Compound  Case  Method  Remark  Arrhenius activation energy for molecular desorption (250 °C) [eV]  Base-10 logarithm of the rate constant for desorption of the intact molecule in s⁻¹ at 150 °C  Base-10 logarithm of the rate constant for desorption of the intact molecule in s⁻¹ at 250 °C  Base-10 logarithm of the rate constant for desorption of the intact molecule in s⁻¹ at 350 °C
amorphous SiO2 film surface with an areal OH density of 4.1/nm²  HfI4 adsorbed on a full inhibitor layer of trimethoxy(propyl)silane (bound by Si(nPr)(OMe)3 + H* → SiC5H13O2* + CH4O; 2.8 per nm²), less one molecule per cell,, 1.45 nm² surface unit cell  transition-state theory on ωB97M-V//r²SCAN+rVV10  not checked against measurements; one patch of a glass that a learned potential made; the slab has a lower form; with estimated vibrations  1.72  -2.4  1.6  4.2